Computed values

Task: estimate the r²SCAN+rVV10 result for initially bare ZrN(100) in which 4.8 N per nm² have been substituted by O (0.84 nm^2 surface supercell).
Answer: no. of broken back bonds (whole cell) 0

Q: What does r²SCAN+rVV10 give for bare Au(100) following iodine adsorption, 11.9 × 10¹⁴ cm⁻² I added (1.34 nm^2 surface supercell) (remark: a lower structure may exist; a rebuilt layer, which a real surface needn't reach)?
A: The no. of broken back bonds (whole cell) is 31.

Task: estimate the r²SCAN+rVV10 result for diamond(111), with one H on each top C atom, after adsorbing 9.1 O per nm² (0.88 nm^2 surface supercell).
Answer: no. of broken back bonds (whole cell) 0

Task: estimate the r²SCAN+rVV10 result for initially bare Ru(10-10), after adsorbing 17.4 N per nm² (0.92 nm² cell) (remark: a rebuilt layer, which a real surface needn't reach; r2SCAN+rVV10's magnetism here may be an artefact).
Answer: no. of broken back bonds (whole cell) 40

Q: What does r²SCAN+rVV10 give for a restructured form of adsorbate-free C54-TiSi2(001) after adsorbing 3.8 S per nm² (1.57 nm^2 surface supercell) (remark: a rebuilt layer, which a real surface needn't reach)?
A: The no. of broken back bonds (whole cell) is 19.